Calculations on the Ba⁺ + OH⁻ ion-pair channel in electron collisions with gas-phase Ba(OH) with CCSD(T)//ωB97X-D3(BJ) (remark: not checked against measurements) yield a thermochemical threshold energy at 0 K of 7.85 eV.

With r2SCAN+rVV10, we obtain for SiHMe3 adsorbed on Si(100)-(2×1), with one NH2 and one H on each dimer, and every NH2 on the same side of the row (associative (non-dissociative) adsorption at 0.85 nm⁻²) a net Bader charge on the adsorbate of -0.01 e and a vacuum level shift on adsorption of -0.14 eV.

Calculations on an O atom (bonded to 4 In; 3.51 Å from the defect) at an O vacancy (charge 0; the missing O was bonded to 1 In, 2 Ga and 1 Zn; nearest metals In at 1.7 Å, Ga at 2.0 Å, Zn at 2.1 Å, Ga at 2.2 Å and In at 3.7 Å) in amorphous oxide with a metal composition of In:Ga:Zn = 3:1:2 with r²SCAN (remark: such values missed their lab check; a learned potential made the glass; it may ionize in a larger cell) yield a quadrupole coupling C_Q of ¹⁷O of -2.79 MHz and a field-gradient asymmetry η of 0.67.

Calculations on tetragonal NbAl<sub>3</sub> (niobium trialuminide) in I4/mmm, tetragonal (D022 structure, in tension along [110], other stresses relaxed) with r²SCAN yield a volume change (at 15% tensile strain) of 10.9 %, a volume change (at 17.5% tensile strain) of 12.5 %, a volume change (at 20% tensile strain) of 14.0 %, a volume change (at 22.5% tensile strain) of 15.3 % and a volume change (at 25% tensile strain) of 15.4 %.